DFT results

At the HSE06+SOC level, the In0.1875Al0.125Ga0.6875As/Al0.875Ga0.125As0.8125Sb0.1875 heterojunction grown on GaAs(001) shows an electron barrier from the first layer into the second of 0.124 eV, a hole barrier from the first layer into the second of 0.157 eV, a computed first layer's gap of 1.23 eV and a computed second layer's gap of 1.51 eV.